Calculated properties

rev-vdW-DF2 gives the reaction Co(iPr-dad)2(g) + 2 SiH2I2(g) → CoSi2(s) + 3 CH3CCH(g) + 2 CH3CN(g) + 1/2 C2H4(g) + 2 HCN(g) + 5 H2(g) + 4 HI(g) (iPr-dad: 1,4-diisopropyl-1,4-diazabutadiene) (remark: this method missed its lab check, putting depositions too far uphill) an electronic energy of reaction of 13.76 eV, a reaction free energy at 200 °C with each gas at 1 bar of 2.30 eV, a reaction free energy at 300 °C with each gas at 1 bar of 0.30 eV and a reaction free energy at 400 °C with each gas at 1 bar of -1.70 eV. LDA predicts that a stack of α-In2Se3 (fourfold side down), α-In2Se3 (fourfold side down) and α-In2Se3 (fourfold side up) (bottom to top) in AbBcA CbBaC AcBbA stacking (sites lettered from the bottom, anions in capitals) (remark: not checked against measurements) has a fixed lattice constant (a = a_monolayer) of 3.982 Å.